formula  symmetry  system  method  remark  net spin on the atom (in its Voronoi cell) [electrons]
Si  -  Pt_{Si}, charge -1, spin 1/2, about C1 symmetry, nucleus: Si with 1 Pt at 2.34 Å and 3 Si at 2.34 to 2.38 Å, 2.34 Å from the atom with the most spin  PBEsol on HSE06 geometries  not the lowest state that a search found; the ground state is unsure  0.113
beta-Si3N4  P63/m  B on Si's site next to O on N's site, charge -1, spin 1/2, on the N site with 3 Si at a mean 1.74 Å, about C1 symmetry, nucleus: Si with 4 N at 1.71 to 1.74 Å, 4.56 Å from the atom with the most spin  r2SCAN on HSE06 geometries  this charge is never the stable one  0.013
4H-SiC  P63mc  interstitial C next to interstitial C, 4H polytype, charge +1, spin 1/2, about Cs symmetry, nucleus: C with 2 C at 1.32 to 1.39 Å and 1 Si at 1.78 Å, part of the defect and with the most spin  r2SCAN on HSE06 geometries  -  0.197
monoclinic HfO2  P2_1/c, monoclinic  La_{Hf}, charge 0, spin 1/2, about C1 symmetry, nucleus: Hf with 7 O at 2.00 to 2.30 Å, 2.1 Å from the atom with the most spin  r2SCAN on HSE06 geometries  -  -0.012
C  Fd-3m, cubic  O_{C}-Va_{C}, charge -2, spin 1, about Cs symmetry, nucleus: C with 3 C at 1.49 to 1.50 Å, with the most spin  r2SCAN on HSE06 geometries  -  0.546
MgO  -  C_{O}, charge -1, spin 1/2, about D3d symmetry, nucleus: C with 6 Mg at 2.11 Å, part of the defect and with the most spin  r2SCAN on HSE06 geometries  -  0.702
alpha-quartz SiO2  P3221  Ga on Si's site next to interstitial H, charge -1, spin 1/2, about C1 symmetry, nucleus: O with 1 Si at 1.59 Å, 1 H at 1.66 Å and 1 Ga at 1.93 Å, 1.93 Å from the atom with the most spin  r2SCAN on HSE06 geometries  this charge is never the stable one  0.083
AlN  -  P_{Al}, charge -3, spin 1/2, about C1 symmetry, nucleus: P with 1 N at 1.81 Å and 3 Al at 2.43 to 2.55 Å, part of the defect and with the most spin  r2SCAN on HSE06 geometries  this charge is never the stable one  0.503